Simulation summary

* AgC₄K₃N₄ in R3c: PET-OMat-S (machine-learned potential) compression modulus 17 GPa
* CdF₆RbSc in P312: PET-MAD-S 1.6 (machine-learned potential) compression modulus 31 GPa